Calculated properties

1. vacuum-separated HfO2 (001) slab containing 6 cation planes and constructed from the non-centrosymmetric orthorhombic structure (space group Pca2_1), 1×2 slab, polar c axis, OH⁻ and H⁺ adsorbed on the positive and negative faces respectively, 1 of each per 52 Å² cell: r2SCAN+rVV10 (remark: not checked against measurements) average bond length d_avg of O coordinated to 2 metal atoms at the surface with negative polarization charge 1.97 Å, average net Bader charge of O with 2 cation neighbors at the P− surface -1.24 e, average bond length d_avg of O coordinated to 3 metal atoms at the surface with negative polarization charge 2.12 Å, average net Bader charge of O with 3 cation neighbors at the P− surface -1.34 e, average cation–OH bond length for 2-fold coordinated OH on the negative polar surface 2.20 Å, mean atoms-in-molecules (AIM) charge of OH shared by 2 cations on the negatively poled face -0.69 e
2. a free-standing (011) film of 8 cation layers cut from polar orthorhombic (Pca21) Hf0.5Zr0.5O2, polar axis c, Hf and Zr in alternate planes, in-plane lattice relaxed, with areas as cut, with 1 × (OH⁻ added on the positive face and H⁺ added on the negative face) per 37 Å² cell: r2SCAN+rVV10 (remark: not checked against measurements) average bond length d_avg of O coordinated to 2 metal atoms at the surface with negative polarization charge 2.04 Å, average net Bader charge of O with 2 cation neighbors at the P− surface -1.31 e, average bond length d_avg of O coordinated to 3 metal atoms at the surface with negative polarization charge 2.11 Å, average net Bader charge of O with 3 cation neighbors at the P− surface -1.31 e, average cation–OH bond length for 2-fold coordinated OH on the negative polar surface 2.20 Å, mean atoms-in-molecules (AIM) charge of OH shared by 2 cations on the negatively poled face -0.71 e
3. free-standing (001) slab of tetragonal (P42/nmc) ZrO2 with 6 cation layers, indexed in a 3.6 × 3.6 × 5.2 Å basis, double-sided H2O adsorption, 4 per side per 26 Å² cell: r2SCAN+rVV10 (remark: not checked against measurements; it may have no barrier to the lower form; only metastable) mean cation–O bond length for 2-coordinate O at the surface 2.03 Å, average Bader charge of 2-fold coordinated surface O -1.27 e, mean cation–O bond length for 4-coordinate O at the surface 2.23 Å, average Bader charge of 4-fold coordinated surface O -1.34 e, mean surface M–(μ_2-OH) distance 2.26 Å, ⟨q_Bader⟩ of μ_2-OH at the surface -0.70 e